Simulation summary

HSE predicts that interstitial Si in Zn4SeS3 (space group P-43m) (an ordered alloy) (remark: a lower state may be missing; a charge may not be stable; the host's gap may be too narrow; the guest may have taken a host atom's site; this method missed its lab check) has a (-/2-) thermodynamic transition level above the valence band edge of 2.86 eV and a (-/2-) thermodynamic transition level below the conduction band edge of 0.18 eV. RPBE//rev-vdW-DF2 gives Si₃H₈ on Si-terminated IrSi(011) (cell axes b < a < c) pre-covered with 7.6 Si/nm² (A = 1.57 nm²) (remark: the same calculation in rev-vdW-DF2 missed its lab check on clean surfaces) a binding energy to the surface (negative if bound) of 0.36 eV. optB88-vdW on rev-vdW-DF2 geometries gives an ordered monolayer of the thiol C11H22S (R-SH → RS* + ½ H2, R = undec-10-enyl) on clean Al(111) single-crystal surface (remark: not checked against measurements; a thicker slab binds a little more weakly; a small difference, which magnifies errors) a ΔE per added molecule (3.63 → 4.15 molecules/nm², ΔE < 0 favorable) of -2.4 eV and a ΔE per added molecule (4.15 → 4.84 molecules/nm², ΔE < 0 favorable) of -1.9 eV. HISS gives O vacancy with added S near the amorphous La₂O₃/amorphous SiO₂ interface (1.8 angstroms inside the La₂O₃ (amorphous) from interface 1) (remark: one site in one model; the defect moves or rebonds away from this site; a lower structure may be missing; the passivant doesn't stay bonded at the defect; includes a wider rearrangement of the stack; an unsure charge correction; its depth differs with its charge; not checked against measurements) a ΔE_pass vs. orthorhombic S₈ (exothermic < 0), E_F at midgap of a-La₂O₃ of -1.91 eV and a passivation reaction energy (negative if exothermic) from H₂S, releasing H₂, Fermi level at mid-gap of amorphous La₂O₃ of -1.42 eV. ωB97X-D3(BJ) predicts that gaseous SbCl2(OSiMe3)⁺ (doublet, cation of: dichloro(trimethylsiloxo)antimony) has a charge on the Sb atom from Hirshfeld population analysis (HPA) of 0.67 e, a min. signed Hirshfeld charge on one Cl atom of -0.12 e, a maximum Cl partial atomic charge (Hirshfeld) of -0.11 e, a q_Hirshfeld(OSiMe3) of 0.56 e, a net Hirshfeld spin population at the Sb site of 0.00 and a Hirshfeld spin density on each chlorine atom of 0.00. PBEsol (partly with r²SCAN force constants) + T-matrix and Boltzmann transport gives an interstitial Si atom (Siᵢ) in corundum (aluminum oxide) (charge state +2, free-carrier scattering neglected, defect concentration 1 × 10²⁰ cm⁻³, directionally averaged) (remark: the same calculation in r2SCAN missed its lab check on dopants that give free carriers; the defect's scattering is probably a little low) a reduction in lattice thermal conductivity at 300 K of 35 % and a Δ(1/κ) at 300 K of 15 m K/kW. RPBE//rev-vdW-DF2 gives the reaction Hf(N(CH3)2)(Cp)* → Hf(N(CH3)2)* + (Cp)* on Hf/N-terminated HfN(100) (remark: this method puts whole depositions too far uphill) a surface reaction energy ΔE, each adsorbate in its own cell of 1.52 eV. PBEsol ΔSCF on r²SCAN+rVV10 geometries predicts that a C atom (in C2H7N, which has no bond to the surface; bonded to 3 H and N; one of 2 alike) of reacted Hf(NMe2)4 (split into C6H19HfN3 (with H from the slab, on Hf and O) and C2H7N (with H from the slab, with no bond to the surface)) on hydroxylated monoclinic (-111) HfO₂ with surface densities of 2.3 × 10¹⁴ cm⁻² terminal OH, 2.3 × 10¹⁴ cm⁻² bridging OH and 2.3 × 10¹⁴ cm⁻² H₂O (0.76 nm⁻² coverage) (remark: not checked against measurements; other products may be lower) has a C 1s CLS referenced to C bonded to 3 H and N in free Hf(NMe2)4, average of 8 like atoms of 0.26 eV. PBEsol ΔSCF on r²SCAN+rVV10 geometries predicts that a Co atom (bonded to 5 C and Co) of intact adsorbed dicobalt hexacarbonyl tert-butylacetylene on bare Ge(100), with buckled dimers (p(2×2)) (coverage 0.78 per nm²) (remark: its lab check passed, but had no case like this; partly dissociated, with a bond stretched by over 18%; its calibration, in a metal, may not carry over; less sure for a transition metal in a compound) has an E_B(Co 2p3/2) (adsorbate-free surface E_vac = 0, calibrated to one experimental line) of 785.41 eV. LC-ωPBE-D3(BJ)/SMD//B3LYP-D4 with no outer waters and a literature proton hydration energy predicts that the acid dissociation [Ca(C₂HO₄)(H₂O)₆]⁺ ⇌ [Ca(C₂O₄)(H₂O)₆] + H⁺ in water (ligand, in any protonation state: oxalate) (remark: the same calculation in ωB97M-V/SMD missed its lab check; the method's mean absolute error on like measurements is 4.1 log units) has an acid dissociation exponent at 25 °C of 4.9. ωB97M-V//ωB97X-D3(BJ) gives the gas-phase protolysis TiCl3F + HCl → TiCl4 + HF (remark: this method missed its lab check on transition metals' reaction enthalpies) an enthalpy of reaction at 298 K of 29.1 kJ mol⁻¹, a Gibbs free energy change for the reaction at 100 °C and 1 bar of 34.5 kJ mol⁻¹, a Gibbs free energy change for the reaction at 200 °C and 1 bar of 36.0 kJ mol⁻¹, a Gibbs free energy change for the reaction at 300 °C and 1 bar of 37.6 kJ mol⁻¹ and a Gibbs free energy change for the reaction at 400 °C and 1 bar of 39.1 kJ mol⁻¹. RPBE predicts that Si diffusion along the bcc-Mo Σ13 (510)[001] symmetrical tilt grain boundary (remark: the same calculation in r2SCAN missed its lab check) has a ΔE_sub of Si relative to the most stable Si state there of 0.03 eV, an excess energy of the Si_Mo–V_Mo defect complex over the most favorable Si state there of 0.81 eV and an excess energy of interstitial or interstitialcy Si over the most favorable Si state there of 0.00 eV. ωB97M-V/SMD//B3LYP-D4 gives the cleavage of the Ga–N bond by aqueous F⁻ in the GaF₂(H₂O)-NHGa(OH)₂(H₂O) cluster model of GaN (3 additional explicit H₂O, etchant at 1 mol L⁻¹, path starting with binding of the new group at the metal center) (remark: this method missed its lab check; the change with temperature is unreliable; the metal has fewer neighbors than in many solids, so may react far more easily than its film; the metal may hold too few waters; ωB97M-V's barriers on metals are below measured ones; forms with a further bridge, which can be much lower, were left out) an activation free energy at 80 °C (largest rise from the reactants or any earlier minimum) of 60.3 kJ mol⁻¹ and a per-bond log10 TST rate (rate in s⁻¹) for 1 M etchant at T = 80 °C of 3.9. r²SCAN+rVV10//rev-vdW-DF2 predicts that the NiSi(010) surface step CH₃CH(CH₃)NCHCH₃(ad) → CH₃CH(CH₃)NCCH₃(ad) + H(ad) (Ni/Si-terminated, cell edges b < a < c) (remark: the same calculation in rev-vdW-DF2 missed its lab check) has an E_TS − E_IS, with the adsorbed reactant as initial state of 0.76 eV and an E_TS relative to the gas-phase reactant of -1.81 eV. r²SCAN+rVV10 on rescaled r²SCAN geometries gives an interstitial Ar atom (Arᵢ) in Al1 N2 Ti1 (space group I4₁/amd) (Ar displaces one N atom and takes its lattice site, in equilibrium with Ar at 1 bar, neglecting compound formation) (remark: not checked against measurements; the small cell strains the interstitial, raising its energy) a common logarithm of the equilibrium Ar-to-host atom ratio in solid solution at 100 °C of -198.6, a common logarithm of the equilibrium Ar-to-host atom ratio in solid solution at 400 °C of -113.3 and a common logarithm of the equilibrium Ar-to-host atom ratio in solid solution at 800 °C of -73.7. DD-r²SCAN predicts that C on Si's site next to a vacancy of O in alpha-quartz SiO2 (space group P3221) (net spin 0 μB at charge 0 and 1 μB at charge -1, in a metastable form at charge 0) (remark: it has rearranged away from the named sites) has a generalised configuration coordinate offset ΔQ between the 0 and -1 charge states of 2.89 amu^½ Å and a max. atomic displacement, 0/-1 of 0.29 Å. BEEF-vdW on rev-vdW-DF2 geometries predicts that an ordered monolayer of the carboxylic acid C12H22O2 (R-COOH → RCOO* + ½ H2, R = undec-10-enyl) on clean Rh(111) single-crystal surface (grafting density 4.6 molecules/nm², 2 per simulation cell) (remark: not checked against measurements) has a monolayer formation energy per molecule from the uncoated substrate and the vapor (negative values favorable) of -1.14 eV and a work function of the bare surface of 5.36 eV. GGA-PBEsol predicts that the band of the symmetric N-C stretch of CH3 bonded to N (one mode per cell) at the reacting site after the step SiMe3(NMe2) → SiMe3* + NMe2* on uncovered (110) face of tungsten (simulation cell of 1.1 nm²) (remark: the product may have lower forms) has a mean internuclear distance r of the bonds taking part in the stretch of 1.467 Å. LAK on r²SCAN geometries predicts that a Zn atom (bonded to 4 O; to 5 O without the defect; 2.40 Å from the defect) at an O vacancy holding one H (charge +1; as H on metal; the missing O was bonded to 5 Zn; nearest metals Zn at 2.1 Å, Zn at 2.1 Å, Zn at 2.4 Å, Zn at 2.4 Å and Zn at 2.8 Å) in amorphous Ga-Zn oxide (Ga:Zn = 1:5) (remark: such values missed their lab check; a learned potential made the glass) has a C_Q(⁶⁷Zn) of -23.1 MHz. HSE gives the La–H complex (La_Zr–Hᵢ) in m-zirconium dioxide (charge -1, spin 1/2, about C1 symmetry, nucleus: Zr with 7 O at 2.09 to 2.27 Å, 3.32 Å from the atom with the most spin) (remark: hardly checked against measurements for such a metal; this charge is never the stable one; much of the isotropic part may be the PAW potential's error; the isotropic part is numerically unsure by about 3 MHz; the orbital term is left out, and may be large; the isotropic part lacks core polarization) a ⁹¹Zr principal hyperfine coupling constant of smallest magnitude of 12.5 MHz, a zirconium-91 principal hyperfine coupling (intermediate in magnitude) of 26.7 MHz and a ⁹¹Zr hyperfine interaction tensor eigenvalue of greatest magnitude of 29.7 MHz. r²SCAN on HSE06 geometries predicts that Pd on Si's site in beta-Si3N4 (space group P63/m) (charge 0, spin 1, about C1 symmetry, nucleus: N with 2 Si at 1.68 to 1.69 Å and 1 Pd at 2.05 Å, 2.05 Å from the atom with the most spin) (remark: the ground state is unsure) has an e²Qq/h (¹⁴N) of -2.33 MHz and an atomic spin population (Voronoi partitioning) of 0.298 electrons. r²SCAN gives an O atom (bonded to 4 In; 3.94 Å from the defect) at an O vacancy (charge 0; the missing O was bonded to 3 In; nearest metals In at 1.8 Å, In at 1.9 Å, In at 2.2 Å, Zn at 3.4 Å and Zn at 3.5 Å) in amorphous In-Zn oxide (In:Zn = 5:1) (remark: such values missed their lab check; a learned potential made the glass; it may ionize in a larger cell; includes a lasting rearrangement of the glass) a ¹⁷O quadrupolar coupling constant C_Q of -2.95 MHz and an asymmetry η_Q of the quadrupole coupling tensor of 0.64. r²SCAN+rVV10 gives the band of the C-H stretch of CH3 bonded to N (the highest in wavenumber of 3 such; 2 modes per cell) at the reacting site after the step SiMe3* → SiMe2* + Me* (earlier: SiMe3(NMe2) dissociates at its bond to NMe2) on uncovered (0001) face of ruthenium (simulation cell of 1.0 nm²) (remark: the product may have lower forms) a mean internuclear distance r of the bonds taking part in the stretch of 1.100 Å and a Cartesian force constant of the bonded pair projected onto the bond axis of 27.9 eV/Å². r²SCAN gives an ordered alloy with Mg on 1 of 8 Ga sites in GaN (space group P63mc) (wurtzite structure, neutral Ga7MgN8 cell of symmetry P3m1, in tension along [0001], other stresses relaxed) (remark: run without spin, though a magnetic state lies lower at the highest stress) a true stress σ at a tensile strain of 13.6% of 32.3 GPa and a true stress σ at a tensile strain of 15% of 31.7 GPa. r²SCAN with semicore states gives an O atom (bonded to 3 Ga at 1.85 to 1.93 Å) (the lower in coupling of 2 such) in amorphous Ga₂O₃ (quenched sample no. 6, free of defects) (remark: such values missed their lab check; a learned potential made the glass) a ¹⁷O quadrupolar coupling constant C_Q of 4.58 MHz. PBEsol on r²SCAN geometries gives an Al atom dissolved interstitially in amorphous GeSe₂ (E_F at midgap) (remark: not checked against measurements; a learned potential made the glass; the cell was lower at charge 0, which isn't counted; the guest binds to a flaw of the glass in some cells) a thermodynamically stable charge state of 1 e. rev-vdW-DF2 gives subsurface interstitial O under the Pd(111) surface (the most weakly bound atom of an adsorbed layer of 5.0 O atoms/nm² (3 per cell), with the others left on the surface, most stable site 2.15 to 4.3 Å deep) a lowest of the three vibrational frequencies of O (host atoms fixed) of 495 cm-1, an O vib. freq. (fixed host, 2nd highest of 3 modes) of 499 cm-1 and an O local vibrational mode (LVM) frequency, highest of three, host frozen of 516 cm-1. DD-RSH-CAM predicts that La replacing Pb (La_Pb) in rocksalt lead selenide (remark: a further charge may be stable; this method missed its lab check) has a q_max (stable charge states) of 1 e and a q_min (lowest stable charge state) of 0.00 e. r²SCAN-D4/SMD//B3LYP-D4 gives Si–O bond cleavage in SiF₃-OSiH₃ (a cluster model of SiO₂) by OH⁻ in aqueous solution (6 extra explicit H2O, [etchant] = 1 M, associative pathway) (remark: this method missed its lab check; the change with temperature is unreliable) a per-bond log10 TST rate (rate in s⁻¹) for 1 M etchant at T = 80 °C of 6.3. r²SCAN+rVV10 gives the reaction InCl(g) → InCl* (adsorption of a growth species) on clean InP(001)-2×4 mixed-dimer model (simulation cell of area 2.77 nm²) a shortest bond from the adsorbed In to the surface's P of 2.94 Å and a shortest bond from the adsorbed Cl to the surface's In of 2.60 Å. PBEsol on rescaled r²SCAN geometries predicts that an unsupported Ø 0.75 nm nanowire with [100] axial orientation, made of Al3 Ru2 (space group I4/mmm) (wire stoichiometry Al₆Ru₄, 10 atoms in the 1D unit cell) (remark: not checked against measurements) has an E − E_bulk per atom at 0 K of 1.075 eV per atom and a surface excess energy based on nominal area at 0 K of 2.39 J/m^2. r²SCAN+rVV10 predicts that the reaction TiCl3* → TiCl2* + Cl* (further dissociation; following TiCl4 → TiCl3* + Cl*; the grafted Ti is bonded to three Pt of the surface) on unpassivated Pt(111) surface (surface supercell of 1.07 nm²) (remark: not checked against measurements; a higher saddle may lie on the way; its electronic state is in doubt; the saddle covers only part of the step; the saddle may be that of another motion) has an activation energy E_a of 0.49 eV and a reverse activation energy of 0.13 eV.